{"compound": "monoclinic NaCa2ScCl8", "space_group": "P2/m", "method": "r²SCAN+rVV10", "electric field gradient Vzz at Na [×10²¹ V/m²]": -0.78, "Na quadrupolar asymmetry parameter ηQ": 0.70, "abs(CQ) for Na [MHz]": 1.97, "highest zero-field quadrupole resonance frequency of the Na nuclei [MHz]": 1.06, "electric field gradient Vzz at Ca [×10²¹ V/m²]": -0.82, "Ca quadrupolar asymmetry parameter ηQ": 0.80}
{"compound": "orthorhombic K3TaSe4", "space_group": "Pnma", "method": "r²SCAN+rVV10", "electric field gradient Vzz at Ta [×10²¹ V/m²]": -3.01, "Ta quadrupolar asymmetry parameter ηQ": 0.82, "abs(CQ) for Ta [MHz]": 231, "highest zero-field quadrupole resonance frequency of the Ta nuclei [MHz]": 46.0}
{"compound": "monoclinic Nb6TeSe2", "space_group": "C2/m", "method": "r²SCAN+rVV10", "electric field gradient Vzz at Te [×10²¹ V/m²]": 11.1, "Te quadrupolar asymmetry parameter ηQ": 0.35}
{"compound": "rhombohedral Na3Tl3SrI8", "space_group": "R-3m", "method": "r²SCAN+rVV10", "electric field gradient Vzz at Na [×10²¹ V/m²]": -0.048, "Na quadrupolar asymmetry parameter ηQ": 0.12, "abs(CQ) for Na [MHz]": 0.120, "highest zero-field quadrupole resonance frequency of the Na nuclei [MHz]": 0.060, "electric field gradient Vzz at Tl [×10²¹ V/m²]": -3.27, "Tl quadrupolar asymmetry parameter ηQ": 0.17}